Computed values

Formula; System; Functional; Remark; Q_Bader of Ru (ground state) [e]; Q_Bader of Ru (final state, incl. core-hole charge) [e]
bare RuAl(110); "surface Ru atom (bonded to 6 Al and 4 Ru, and to 2 F of the adsorbate; 0.1 Å above the adsorbate-free surface's top heavy atom) beside reacted CF3 (split into CF (on Ru) and 2 × F (on Al and Ru)), coverage 1.00 per nm²"; r2SCAN on r2SCAN+rVV10 geometries; other products may be lower; -1.21; -1.11
bare Ru(0001); "surface Ru atom (bonded to H and 9 Ru, and to C of the adsorbate; level with the adsorbate-free surface's top heavy atom; one of 2 alike) beside intact adsorbed Ta(NMe2)5, coverage 0.99 per nm²"; r2SCAN on r2SCAN+rVV10 geometries; at best metastable, as a reacted form is lower; 0.01; -0.27